DFT results

When GaAl₂N₂P (Cm) (+1.2% biaxial strain in the (100) plane) is calculated with PET-OMat-S (machine-learned potential), the cell volume per atom is 14.0 Å^3/atom.
We ran r²SCAN on the Zr-Cu-Ni-Ga compound ZrCu₂Ni₂Ga (Imm2) and found that its calculated density is 8.506 g/cc, its average nearest-neighbor distance is 2.520 Å, its cell parameter a is 4.751 Å, its length of lattice vector b is 4.905 Å, its cell length c is 6.793 Å and its mean bond length at the Ni site for 6-fold coordination is 2.423 Å.
We ran HSE06+D3 on H₂HgNCl (Pmma) and found that its cell volume per atom is 15.1 Å^3/atom.
We ran r²SCAN on lanthanum zirconium scandium germanide (La₂ZrScGe₂) (Immm) (at 2 GPa) (remark: without LO-TO splitting) and found that its highest Γ-point phonon frequency is 244 1/cm.
We ran LDA on the Nb-V-Ni compound NbVNi₂ (Imma) and found that its mean density of states in a window of roughly ±0.4 eV centred on EF is 0.898 states/eV per atom.
We ran GGA-PBEsol on calcium rhodium oxide (CaRh₂O₆) (P-31m) and found that its total magnetic moment per atom is 0.21 μ_B/atom.
We ran HSE on Nb₄AlC₂As (P-6m2) and found that its mean density of states in a window of roughly ±0.2 eV centred on EF is 0.307 states/eV per atom.
When yttrium zinc titanium oxide (Y₂ZnTiO₆) (R-3) is calculated with SevenNet-0 (machine-learned potential), the polycrystalline shear modulus in the Voigt-Reuss-Hill approximation is 45.85 GPa, the E_VRH is 121.8 GPa, the elastic stiffness constant C11 is 246.3 GPa, the elastic stiffness constant C12 is 146.2 GPa, the elastic stiffness constant C13 is 56.16 GPa and the elastic stiffness constant C33 is 141.2 GPa.
When BeCd2O3 (Imm2) (-2.4% biaxial strain in the (001) plane) is calculated with HSE (remark: without LO-TO splitting), the highest Γ-point phonon frequency is 776 1/cm.
When AgAuBr₂Cl₂ (P-1) is calculated with PET-MAD-S 1.6+D3(BJ) (machine-learned potential), the min. optical phonon freq. at Γ (imag. as negative) is 28.01 1/cm.
When Rb₃AuSeS (R3c) is calculated with LDA, the cell volume per atom is 34.4 Å^3/atom.
When AlInGaBAs4 (Pm) is calculated with vdW-DF2 (remark: without LO-TO splitting), the highest Γ-point phonon frequency is 492 1/cm.
When TiNb2AlC3 (R3m) is calculated with rev-vdW-DF2, the theoretical band gap is 0.00 eV.
We ran SevenNet-l3i5 (machine-learned potential) on tau-manganese aluminum (P4/mmm) (-1.6% biaxial strain in the (110) plane) (remark: without LO-TO splitting) and found that its highest Γ-point phonon frequency is 323 1/cm.
We ran GGA-PBEsol on the V-Pt compound V₅Pt (Cmmm) (on the lattice of Ta5Pt) and found that its total magnetic moment per atom is 0.04 μ_B/atom.
When the Sr-Mg-In-Pd compound SrMgIn₄Pd₂ (Immm) is calculated with HISS, the min. optical phonon freq. at Γ (imag. as negative) is 64.32 1/cm.
We ran GGA-PBEsol on Na₃AuC₄N₄ (R3c) and found that its direction-averaged hole mass mh (harmonic mean) is 4.481 m₀, its polycrystalline shear modulus in the Voigt-Reuss-Hill approximation is 5.60 GPa, its E_VRH is 15.45 GPa, its elastic stiffness constant C11 is 31.77 GPa and its elastic stiffness constant C12 is 19.08 GPa.
When the Zr-In-Al compound Zr₆InAl (Pm-3) is calculated with SevenNet-l3i5 (machine-learned potential), the ΔEf is -0.24 eV atom⁻¹.
We ran r2SCAN+D3(BJ)-ATM on the Mg-Nb-Pt compound MgNbPt₂ (P4/mmm) and found that its mean density of states in a window of roughly ±0.2 eV centred on EF is 0.366 states/eV per atom and its average vF is 6.275 10⁵ m/s.
We ran r2SCAN+D3(BJ) on tin disulfide (SnS₂) (Ibam) and found that its cell volume per atom is 29.2 Å^3/atom.
We ran GGA-PBEsol on CdAl₄As₄Te (R3m) and found that its cell volume per atom is 24.7 Å^3/atom.
When mercury zinc telluride (HgZn₄Te₅) (P3m1) is calculated with r2SCAN+rVV10, the direction-averaged hole mass mh (harmonic mean) is 0.274 m₀.
When thallium cadmium zinc fluoride (Tl₂CdZnF₆) (P4/mmm) (+2.4% biaxial strain in the (001) plane) is calculated with HSE, the cell volume per atom is 16.7 Å^3/atom.
When Rb4IBr3F4 (Amm2) is calculated with r²SCAN, the cell volume per atom is 27.7 Å^3/atom.